First-principles data

Crystal & Symmetry & Theory & Result \\
\hline
Mg3Pt4Zn & #123 & DFT-r2SCAN & lowest plasma frequency of any direction 6.14 eV; highest plasma frequency of any direction 7.53 eV; root-mean-square Fermi velocity 11.00 10⁵ m/s; resistivity times mean free path 13.0 10⁻¹⁶ Ω m²; resistivity times mean free path, along the best axis 10.0 10⁻¹⁶ Ω m²; resistivity times mean free path, along the worst axis 15.2 10⁻¹⁶ Ω m² \\
LiCaBe2Si2 & #164 & DFT-r2SCAN & shear modulus 51 GPa; Young's modulus 122 GPa \\